Computed values

- InPt₃Sc₄ (P4/mmm): r²SCAN permittivity at 633 nm (ε1) -3.2, permittivity at 633 nm (ε2) 6.5
- PtRh₂Ca₆ (Immm): r²SCAN permittivity at 633 nm (ε1) -2.1, permittivity at 633 nm (ε2) 13
- SnRh₈Y₃ (R3m): r²SCAN permittivity at 633 nm (ε1) -16, permittivity at 633 nm (ε2) 28
- AlCu₆Si (Pmm2): r²SCAN permittivity at 633 nm (ε1) -9.2, permittivity at 633 nm (ε2) 5.2
- GaPd₂ (Pnma): r²SCAN permittivity at 633 nm (ε1) -8.7, permittivity at 633 nm (ε2) 20
- Sc4Ag3Ga (P4/mmm): r²SCAN permittivity at 633 nm (ε1) -3.0, permittivity at 633 nm (ε2) 11
- Ba2Au3Si (Pmm2): r²SCAN permittivity at 633 nm (ε1) -3.9, permittivity at 633 nm (ε2) 16
- SrPtAuAl2 (P4/nmm): r²SCAN permittivity at 633 nm (ε1) -14, permittivity at 633 nm (ε2) 13
- ZnPdLaCa (F4̄3m): r²SCAN permittivity at 633 nm (ε1) 4.2, permittivity at 633 nm (ε2) 12
- AlGaSc₆ (P4/mmm): r²SCAN permittivity at 633 nm (ε1) -5.8, permittivity at 633 nm (ε2) 17
- AuCrY₂C (P4/mmm): r²SCAN permittivity at 633 nm (ε1) 1.2, permittivity at 633 nm (ε2) 15
- ZnCu₅Y₆ (Cmmm): r²SCAN permittivity at 633 nm (ε1) -2.4, permittivity at 633 nm (ε2) 7.0
- Cu₄SiP₁₀ (R3m): r²SCAN permittivity at 633 nm (ε1) 17, permittivity at 633 nm (ε2) 9.2
- Ra4Au (Pm-3m): r²SCAN permittivity at 633 nm (ε1) -6.4, permittivity at 633 nm (ε2) 11
- HfRuB4 (Cmmm): r²SCAN permittivity at 633 nm (ε1) 6.2, permittivity at 633 nm (ε2) 20
- Pd₃IrCa₂Si₄ (P4̄m2): r²SCAN permittivity at 633 nm (ε1) -8.0, permittivity at 633 nm (ε2) 14
- CeScSi-type TiTbGe: r²SCAN permittivity at 633 nm (ε1) 6.9, permittivity at 633 nm (ε2) 19
- In₃Ca₄Ge (P4/mmm): r²SCAN permittivity at 633 nm (ε1) -11, permittivity at 633 nm (ε2) 10
- Al₉Co₂Sr (I4₁/amd): r²SCAN permittivity at 633 nm (ε1) 1.7, permittivity at 633 nm (ε2) 29
- YScCu2As4 (P4mm): r²SCAN permittivity at 633 nm (ε1) 2.7, permittivity at 633 nm (ε2) 14
- Al₄Ni₃Co (P4/mmm): r²SCAN permittivity at 633 nm (ε1) -1.0, permittivity at 633 nm (ε2) 8.4
- YPd9Al2 (P4/mmm): r²SCAN permittivity at 633 nm (ε1) 0.15, permittivity at 633 nm (ε2) 23
- Sc₄Sb₂AsS (P2/m): r²SCAN permittivity at 633 nm (ε1) 6.9, permittivity at 633 nm (ε2) 11
- InAl (P21/m): r²SCAN permittivity at 633 nm (ε1) -51, permittivity at 633 nm (ε2) 21
- Lu₈Te (P6̄2m): r²SCAN permittivity at 633 nm (ε1) 3.4, permittivity at 633 nm (ε2) 21
- Rh₃V (Pmmn): r²SCAN permittivity at 633 nm (ε1) -3.4, permittivity at 633 nm (ε2) 62
- Sc₃S₄ (C2/m): r²SCAN permittivity at 633 nm (ε1) 4.4, permittivity at 633 nm (ε2) 1.1
- Heusler GaVRu₂: r²SCAN permittivity at 633 nm (ε1) 40, permittivity at 633 nm (ε2) 49
- InNiSc₂ (P4/mmm): r²SCAN permittivity at 633 nm (ε1) 5.4, permittivity at 633 nm (ε2) 12
- YbH2 (P63/mmc): r²SCAN permittivity at 633 nm (ε1) 5.0, permittivity at 633 nm (ε2) 9.1
- Zn₂Au₄Sc₃ (Amm2): r²SCAN permittivity at 633 nm (ε1) -5.5, permittivity at 633 nm (ε2) 20
- CdSnSbAs (I212121): r²SCAN+rVV10 permittivity at 633 nm (ε1) 9.8, permittivity at 633 nm (ε2) 11